Within r²SCAN+rVV10, Ta₆TeSe₂ (C2/m, monoclinic) is found to have an atomic volume of 20.1 Å³/atom.
Within r²SCAN+rVV10, AgUSe3 (R-3) is found to have a spacing between the uppermost valence band and the next one of like spin of 0.06 eV.
the La-Ni-Al compound LaNi₄Al (Cmmm, orthorhombic) was studied in DFT-r2SCAN, where its minimum nickel–aluminum bond distance d_min equals 2.47 Å and its minimum lanthanum–nickel bond distance d_min equals 2.80 Å.
Within DFT-r2SCAN, the Pd-Ga-Bi compound Pd₁₅Ga₄Bi (P4/mmm, tetragonal) is found to have an intraband plasma frequency of 3.08 eV, a root-mean-square Fermi velocity of 2.91 ×10⁵ m/s, a product of resistivity and mean free path of 17.6 ×10⁻¹⁶ Ω m², a smallest intraband plasma frequency of 2.37 eV, an ωp,max of 3.38 eV and a figure of merit ρλ along the optimal transport axis of 14.6 ×10⁻¹⁶ Ω m².
RhIrCuSn (F-43m) was studied in DFT-r2SCAN, where its DOS at the Fermi level equals 0.35 per eV per atom.
Within DFT-r2SCAN, strontium rhodium boride (SrRh₁₂B₆) (R-3m, rhombohedral) is found to have an intraband plasma frequency of 3.17 eV, a root-mean-square Fermi velocity of 2.49 ×10⁵ m/s, a product of resistivity and mean free path of 13.9 ×10⁻¹⁶ Ω m², a smallest intraband plasma frequency of 2.99 eV, an ωp,max of 3.51 eV and a figure of merit ρλ along the optimal transport axis of 12.5 ×10⁻¹⁶ Ω m².
the Ni-Bi compound NiBi₃ (Im-3, cubic) was studied in r²SCAN+rVV10, where its real part of the dielectric constant at a wavelength of 633 nm equals -7.6 and its absorptive part ε2 of the complex permittivity for 633 nm light equals 24.
Within DFT-r2SCAN, the Zn-Ga-Al compound Zn₄Ga₅Al (P-1, triclinic) (remark: metallic, and in good metals electrons carry most of the heat) is found to have a bulk-to-shear modulus ratio of 3.27, a longitudinal elastic wave velocity (vl) of 3.87 km/s, a speed of sound (transverse waves) of 1.80 km/s, a Debye velocity of 2.03 km/s, a Debye temperature θD of 234 K and a minimum lattice thermal conductivity of 0.62 W m⁻¹ K⁻¹.